First-principles data

La2Ni2Sn (space group Immm, No. 71) | PBEsol (remark: without LO-TO splitting) | highest Γ-point phonon frequency 163 cm-1
strontium carbonate (space group Imm2, No. 44) | HSE06+BSE | binding energy of the first direct exciton 2.824 eV | lowest bright exciton energy 5.894 eV | refractive index n at 589 nm with electron-hole interaction 1.730 [experimental value: SrCO3 (Pnma): refractive index = 1.61 (at 589 nm)]
BaIr2Sb2 (space group I4/mmm, No. 139) | rVV10 (remark: without LO-TO splitting) | highest Γ-point phonon frequency 188 cm-1
NiAl2 (space group P-62m, No. 189), using the IrAl2 cell parameters | HSE03 | electronic density of states near the Fermi level (within about 0.2 eV) 0.323 states/eV per atom